Simulation summary

Within hybrid DFT (HSE06), BaLaSbO in P4/nmm is found to have a computed energy band gap of 0.0 eV. Nb5S2 in I4/mmm, No. 139 (no spin) was studied in r2SCAN+rVV10, where its computed energy band gap equals 0.0 eV.